{"formula": "W4Mo4Cr(010)", "sg": "Fmmm", "case": "9.3 Å thick film", "xc": "PBEsol", "surface energy per unit area [J m⁻²]": 3.52}
{"formula": "UCuO4", "sg": "P2_1/c", "xc": "PBEsol", "atomic volume [Å^3/atom]": 12.9}
{"formula": "Mg3Rh2Zn4", "sg": "C2/m", "case": "(100) surface, 16.6 Å film", "xc": "r2SCAN", "surface energy per unit area [J m⁻²]": 1.49}
{"formula": "Pb2CdSe3", "sg": "P-3m1", "case": "neutral Se vacancy (next to 6 Pb), cell size N_atoms = 24", "xc": "HSE06", "computed largest Eg near the Fermi energy [eV]": 0.539, "computed HOMO-LUMO gap [eV]": 0.539}